Calculated properties

CuHg2Te3 [Imm2], (112) surface by r2SCAN+rVV10 → surface energy 0.39 J/m²
zirconium(IV) telluride [P-3m1, no. 164] by vdW-DF-cx → calculated band gap 0.00 eV
olivine-type cadmium orthogermanate by r2SCAN+rVV10 → magnetic moment 0.00 μB per atom
α-silver gallate [R-3m, no. 166], temperature: 300 by Boltzmann equation in r2SCAN → mean lattice thermal conductivity at 300 K by the Boltzmann equation in r2SCAN 23.32 W/(m K), lattice thermal conductivity in r2SCAN at 300 K in the worst direction 20.56 W/(m K), ratio of the lattice thermal conductivity in r2SCAN at 300 K in the best direction to that in the worst 1.4, mean width of the phonons, as a share of their frequency, in r2SCAN at 300 K 1.5 %, share of the lattice thermal conductivity that is tunnelling between modes at 300 K by the Boltzmann equation in r2SCAN 0.73 %
Mg5Te4S [I-4, no. 82] by r2SCAN+rVV10 → magnetic moment 0.00 μB per atom
(101) YMn2Pd9 surface [P4/mmm, no. 123] by r²SCAN → surface energy 1.73 J/m²
Cu3SnP7 [P2_1/m, no. 11] by r²SCAN → formation energy -0.15 eV per atom
HgAu2SiTeSe3 [Cm], (20-1) surface by r2SCAN+rVV10 (remark: may be polar) → surface energy 0.36 J/m²
BaCu(PO4)F [P212121] by r2SCAN+U → shear modulus 39 GPa, Young's modulus 101 GPa
LuGaO3 [P6_3cm, no. 185], temperature: 300 by HSE06 → lattice thermal conductivity in its best direction at 300 K by the Boltzmann equation in HSE06 15.55 W/(m K), mean lattice thermal conductivity with one isotope of each element at 300 K by the Boltzmann equation in HSE06 13.85 W/(m K), share of the heat-carrying phonons' scattering that is by four-phonon collisions at 300 K by the Boltzmann equation in HSE06 4.0 %, free path beyond which half of the heat is carried at 300 K by the Boltzmann equation in HSE06 131.3 nm, lattice thermal conductivity along a at 300 K by the Boltzmann equation in HSE06 12.83 W/(m K), lattice thermal conductivity along b at 300 K by the Boltzmann equation in HSE06 12.83 W/(m K)
wolframite indium orthoniobate by HSE06 → calculated least direct gap 4.94 eV, calculated band gap with spin-orbit coupling 4.81 eV
Pd2SbTe [P-6m2, no. 187], wavelength: 633, thickness: 10 by r²SCAN → least plasma energy over polarisations 5.32 eV, ratio of the second-greatest to the greatest of the three principal plasma energies 1, reflectance at 633 nm 70 %, plasmonic quality −ε1/ε2 at 633 nm 0.87, lightness L* 85, redness a* 2
GeSe2 [I-42d] by phonons at Γ and the response to a field (r2SCAN) → static permittivity, as AMSET was given it 9.3, polar phonon's effective energy 21 meV
Mo2SbS2 [P2_1/m, no. 11] by r²SCAN → formation energy -0.61 eV per atom
(21-31) LiMg6 surface [P6_3/m, no. 176] by r²SCAN → work function 3.79 eV
Zn5Se4S [R3m, no. 160] by HSE06+D3 → volume 21.6 Å³ per atom
LaMoO3 [Pnma, no. 62] by Boltzmann equation in r2SCAN+U → share of the lattice thermal conductivity that is tunnelling between modes in r2SCAN+U at 300 K 7.13 %, mean width of the phonons, as a share of their frequency, in r2SCAN+U at 300 K 2.2 %
Ni8P3 [R-3c, no. 167] by r2SCAN+rVV10, from the optical spectrum → plasma energy of the free electrons 1.45 eV
Sr2La2O5 [C2/c, no. 15] by r²SCAN → density 5.62 g/cm³, cohesive energy 6.16 eV/atom
LaGeBi [Cmcm, no. 63] by rev-vdW-DF2 → magnetic moment 0.00 μB per atom
(112) Ti5N2 surface [C2/c, no. 15] by r²SCAN → surface energy 2.27 J/m²
natisite-type Li2TiGeO5 by r2SCAN+U → volume 10.8 Å³ per atom
SmI3·9H2O [Pmmn, no. 59] by HSE06+D3 (remark: 4f levels left out) → calculated band gap 5.37 eV
Zr3Co3In [Cmcm, no. 63] by r2SCAN with the coupling to phonons → Sommerfeld coefficient γ in r2SCAN 14.05 mJ/(mol K²)